First-principles data

Within HSE06 hybrid DFT, silicon-site arsenic (site 2 of 2) in Ti10Ge3Si3 (Amm2, #38) (1 in every 6 substituted) is found to have a density of states within about 0.4 eV of the Fermi level of 0.437 states/eV per atom. Within DFT-LDA, the cobalt platinum palladium silicide Co2PtPdSi2 (P4mm, #99) is found to have a density of states within about 0.4 eV of the Fermi level of 0.846 states/eV per atom. La6ZrO12 (R-3) was studied in SG4, where its density of states within about 0.4 eV of the Fermi level equals 1.052 states/eV per atom. Co2In3 (P-3m1) was studied in r2SCAN meta-GGA, where its density of states within about 0.4 eV of the Fermi level equals 0.702 states/eV per atom, its spin polarisation near the Fermi level equals -56.32 % and its largest spin moment on one atom equals 1.181 μB. Within DFT (PBEsol), intermetallic Nb4CoNi7 (P-3m1, #164) is found to have a density of states within about 0.4 eV of the Fermi level of 1.387 states/eV per atom and an energy of mixing from NbCo2 and NbNi2 in the P63/mmc structure of 9.205 meV/atom. Nb2La2O5S2 (I4/mmm, #139) was studied in DFT-LDA, where its density of states within about 0.4 eV of the Fermi level equals 0.363 states/eV per atom. Within revTPSS, antimony-site tellurium (next to 1 Mo, 1 P and 2 W) in MoWP2Sb2 (Cm, #8) (with 25% tellurium) is found to have a density of states within about 0.4 eV of the Fermi level of 0.373 states/eV per atom. Within rMS-RPBEl, tungsten-site molybdenum (site 1 of 2) in intermetallic W2Ru3Ir3 (P-6m2, #187) (1 in every 6 substituted) is found to have a density of states within about 0.4 eV of the Fermi level of 0.547 states/eV per atom. Within r2SCAN meta-GGA, cobalt-site manganese (6-fold site) in intermetallic Co2Al5 (P63/mmc, #194) (1 in every 8 substituted) is found to have a density of states within about 0.4 eV of the Fermi level of 0.293 states/eV per atom, a spin polarisation near the Fermi level of -16.73 %, a net spin moment of the cell of 2.051 μB and a largest spin moment on one atom of 1.980 μB. intermetallic LaAl4 (I4/mmm, #139) was studied in r2SCAN+rVV10, where its density of states within about 0.4 eV of the Fermi level equals 0.461 states/eV per atom. Within optB88-vdW, intermetallic TiCr2 (Fd-3m, #227) is found to have a density of states within about 0.4 eV of the Fermi level of 0.685 states/eV per atom. Pt4Cd3Al (Fmmm) was studied in DFT (PBEsol), where its density of states within about 0.4 eV of the Fermi level equals 0.252 states/eV per atom. intermetallic Ta8V8Fe5Co3 (P422, #89) was studied in HSE12, where its density of states within about 0.4 eV of the Fermi level equals 0.586 states/eV per atom and its energy of mixing from TaVCo and TaVFe in the P4/nbm structure equals 7.978 meV/atom. Within HSE06 hybrid DFT, cobalt-site iron (site 6 of 6) in intermetallic Co3Pd2 (P3m1, #156) (with 16.7% iron) (remark: doubtful: the cell isn't fully relaxed) is found to have a density of states within about 0.4 eV of the Fermi level of 0.366 states/eV per atom, a spin polarisation near the Fermi level of -37.74 %, a net spin moment of the cell of 15.39 μB and a largest spin moment on one atom of 3.441 μB. Within r2SCAN meta-GGA, niobium-site tungsten (site 2 of 3) in niobium tin germanide Nb5SnGe2 (Fmmm, #69) (1 in every 20 substituted) is found to have a density of states within about 0.4 eV of the Fermi level of 0.448 states/eV per atom. Within HSE06 hybrid DFT, neutral antisite niobium on the tin sublattice (site 2 of 2) in niobium molybdenum tin sulfide NbMoSn2S8 (Pmm2, #25) (simulation box of 24 atoms) is found to have a density of states within about 0.4 eV of the Fermi level of 0.278 states/eV per atom. NbSnTe2SSe (Pm) was studied in rVV10, where its density of states within about 0.4 eV of the Fermi level equals 0.430 states/eV per atom and its energy of mixing from NbSnS3Se and NbSnTe3Se in the Pm structure equals 5.934 meV/atom. Niobium-site molybdenum (site 2 of 2) in Nb3Ta2CN4 (P-6m2, #187) (1 in every 12 substituted) was studied in HSE06 hybrid DFT, where its density of states within about 0.4 eV of the Fermi level equals 0.182 states/eV per atom. Within OFR2, SbRh3 (Pm-3m, #221) is found to have a density of states within about 0.4 eV of the Fermi level of 0.748 states/eV per atom. Neutral antisite ruthenium on the silver sublattice in intermetallic Ru2CoAgAl4 (R-3m, #166) (simulation box of 32 atoms) was studied in r2SCAN-L, where its density of states within about 0.4 eV of the Fermi level equals 0.287 states/eV per atom. Within r2SCAN meta-GGA, intermetallic MgPd2Zn (I4/mmm, #139) is found to have a density of states within about 0.4 eV of the Fermi level of 0.254 states/eV per atom. Within r2SCAN meta-GGA, calcium-site sodium in calcium copper fluoride CaCuF5 (P-1, #2) (1 in every 4 substituted) (remark: not the ground state) is found to have a density of states within about 0.4 eV of the Fermi level of 0.145 states/eV per atom, a spin polarisation near the Fermi level of 65.22 % and a largest spin moment on one atom of 1.137 μB. SrAg2Zn (R-3m) was studied in DFT (PBEsol), where its density of states within about 0.4 eV of the Fermi level equals 0.416 states/eV per atom. O substituting for F in SrMoF6 (R-3) (16.7% O) was studied in r2SCAN meta-GGA, where its density of states within about 0.4 eV of the Fermi level equals 0.003 states/eV per atom, its net spin moment of the cell equals 1 μB and its largest spin moment on one atom equals 0.538 μB.